Calculated properties

hybrid DFT (HSE06) run on TaAg₂NaTe₄ [P-42m] finished: calculated Eg (direct) = 1.86 eV
DFT (PBE) run on Ag₃PdMg₂Gd₂ [Pn-3m] finished: net magnetization = 0.0 Bohr magnetons per atom
hybrid DFT (HSE06) run on NaBeAs [P63/mmc] finished: calculated Eg (direct) = 2.26 eV
hybrid DFT (HSE06) run on HfSeS [P3m1] finished: calculated VBM–CBM gap = 1.5 eV
r2SCAN+U run on VCrCa₂O₆ [P2₁] finished: largest atomic magnetic moment = 2.33 μB, magnetization = 0.00 T
r2SCAN+U+rVV10 run on Cr₂MnI₆ [Pnnm] (remark: the magnetic order is undecided) finished: largest atomic magnetic moment = 4.56 μB, magnetization = 0.11 T, energy change from FM to the most stable non-FM ordering = -1 meV per magnetic atom
hybrid DFT (HSE06) run on ZnCdS₂ [P-4m2] finished: calculated Eg (direct) = 2.59 eV
DFT (PBE) run on MnCuSb (copper manganese antimonide) [P4/nmm] finished: calculated density = 7.57 g/cm^3, energy relative to competing phases = 114 meV atom⁻¹, E_coh per atom = 3.26 eV/atom, density of states at the Fermi level = 0.34 per eV per atom
DD-r2SCANH with spin-orbit coupling run on Lu2Hf4O11 [Cm] finished: calculated VBM–CBM gap = 6.8 eV
r2SCAN+rVV10 run on In₂SrBa₅O₂ [I4/mmm] finished: volume = 32 Å3/atom
DFT (r2SCAN) run on Hf5CoIn3 [P63/mcm] finished: calculated density = 11.57 g/cm^3, energy relative to competing phases = 46 meV atom⁻¹, E_coh per atom = 5.09 eV/atom, density of states at the Fermi level = 0.89 per eV per atom
G0W0 from HSE06 run on K₂COS₂·2H₂O [P1] finished: min. Eg^dir (G0W0, HSE06 start) = 5.96 eV, difference between the lowest direct and fundamental band gaps (E_dir − Eg) from G₀W₀ on top of HSE06 = 0.15 eV
hybrid DFT (HSE06) run on Sn₃TlAuK₄ [P1] finished: calculated VBM–CBM gap = 0.6 eV
LAK run on CaSiP [Pnma] finished: net magnetization = 0.0 Bohr magnetons per atom
r2SCAN+rVV10 run on PtBaAs [P-6m2] finished: calculated density = 8.79 g/cm^3, energy relative to competing phases = 23 meV atom⁻¹, E_coh per atom = 4.93 eV/atom, density of states at the Fermi level = 0.55 per eV per atom
DFT (r2SCAN) run on PbCoSc [P6₃/mmc] finished: elastic shear modulus = 43 GPa, Young's modulus = 111 GPa
hybrid DFT (HSE06) run on NaMnF4 [P21/c] finished: net magnetization = 0.7 Bohr magnetons per atom
r2SCAN+U run on KCrF5 [C2/c] finished: largest atomic magnetic moment = 1.61 μB, magnetization = 0.00 T, energy change from FM to the most stable non-FM ordering = -2.6 meV per magnetic atom
r2SCAN+rVV10 run on Ra₂P₂PoS₅ [P-1] finished: formation enthalpy = -1.2 eV/atom
DFT (r2SCAN) run on triclinic sodium copper trifluoride finished: volume = 12 Å3/atom
hybrid DFT (HSE06) run on orthorhombic thallium(I) bromide finished: calculated Eg (direct) = 2.69 eV; vs expt.: TlBr (Pm-3m): smallest direct gap = 3.02 eV
DFT (r2SCAN) run on Cu2FeSnS4 [I-42m] finished: bulk modulus = 76 GPa
DFT (r2SCAN) run on Y3Mg3CuSi2 [P-62m] finished: net magnetization = 0.0 Bohr magnetons per atom
r2SCAN, of the electrons alone, at long wavelengths run on AlSbO₃ [R-3] finished: optical index n = 1.912, linear birefringence = 0.071
DFT (r2SCAN) run on TiFe₂Sr₃O₉ [P4/mmm] finished: formation enthalpy = -2.7 eV/atom
DFT (r2SCAN) run on RhNb₂C [P6₃/mmc] finished: calculated density = 8.97 g/cm^3, energy relative to competing phases = 107 meV atom⁻¹, density of states at the Fermi level = 0.67 per eV per atom
DFT (r2SCAN) run on KRbSi₂ [C2/c], spin polarization neglected finished: volume = 33 Å3/atom
hybrid DFT (HSE06) run on Pd₆As₂Se₁₁ [P1] finished: calculated Eg (direct) = 1.62 eV
hybrid DFT (HSE06) run on TiHfPb₂O₆ [P4mm] finished: calculated Eg (direct) = 3.93 eV, calculated density = 9.00 g/cm^3, energy relative to competing phases = 26 meV atom⁻¹
PBE0 run on LiCaAlF6 [P-31c] finished: calculated Eg (direct) = 10.94 eV, calculated density = 2.96 g/cm^3; vs expt.: band gap = 12.65 eV (Li2ZrF6 type), density = 2.99 g/cm³ (trigonal, 300 K)
r2SCAN+rVV10 run on ThOF₂ (thorium oxydifluoride) [P6₃/mmc] finished: net magnetization = 0.0 Bohr magnetons per atom
DFT (r2SCAN) run on Fe₄Cu₂Rb₄O₉ [C2] finished: calculated density = 4.11 g/cm^3, energy relative to competing phases = 46 meV atom⁻¹, E_coh per atom = 4.43 eV/atom